DFT results

Within HSE06, Bi1 Pd4 Sb1 (C2/m) is found to have a theoretical band gap of 0.00 eV.
Within r²SCAN+rVV10 shifted to the HSE06 gap, Ag1 Cl6 Sb1 (C2/m) is found to have a theoretical absorption edge offset above E_g of 1.06 eV, a direct absorption edge (α = 10 μm⁻¹) of 3.12 eV, an α at 589 nm (direct transitions only) of 0.00 per μm and an ideal solar cell efficiency for a 0.5 μm thick absorber with direct absorption only of 7.9 %.
Within r²SCAN, Ir1 Rh2 V3 (Ima2) is found to have an average partial charge on vanadium by Bader partitioning of 1.10 e, an average partial charge on rhodium by Bader partitioning of -1.00 e and an average partial charge on iridium by Bader partitioning of -1.32 e.
Ge1 Ru1 S1 (Pmn21) was studied in r²SCAN shifted to the HSE06 gap, where its refractive index at 589 nm for light polarized along a equals 5.33, its RI at 589 nm (along b) equals 5.15 and its index of refraction along c at a wavelength of 589 nm equals 4.79.
Co1 In1 S3 Zr1 (Cmcm) was studied in r²SCAN, where its largest magnetic moment from the spin density integrated over an atomic sphere equals 1.74 Bohr magnetons.
Within r²SCAN, B2 Li2 Rh3 (Pbam) is found to have an atomic volume of 11.0 A^3/atom.
CaPd6Sn6 (Immm) was studied in r²SCAN, where its volume-specific absorption cross-section σ_abs/V of a small sphere in H₂O (400–700 nm) equals 16 μm²/μm³ and its volume-specific absorption cross-section σ_abs/V of a small sphere in H₂O (700–1350 nm) equals 4.9 μm²/μm³.
C27H24FeN2 (P1) was studied in r²SCAN + spin-orbit coupling, where its valence-band spin-splitting energy equals 0.00 meV and its SOC-induced conduction-band spin splitting equals 0.00 meV.
Al1 Ni1 Pd4 (Cmmm) was studied in r²SCAN, where its d ln M/d ln V equals 1.17 and its modulus of hydrostatic compression equals 178 GPa.
SrYIn (Pnma) was studied in r²SCAN, where its atomic volume equals 34.4 A^3/atom.
Within r²SCAN, Au2 Ba5 Ga1 (I4/mcm) is found to have a net spin magnetisation including spin-orbit coupling of 0.46 μB per formula unit.
Cu2 Li1 Si1 (Fm-3m) was studied in r²SCAN, where its ε_2^inter(0.5 eV) equals 24, its ε_2^inter(0.75 eV) equals 13, its ε_2^inter(1 eV) equals 2.9, its ε_2^inter(1.25 eV) equals 1.0, its ε_2^inter(1.5 eV) equals 0.45 and its ε_2^inter(2 eV) equals 1.2.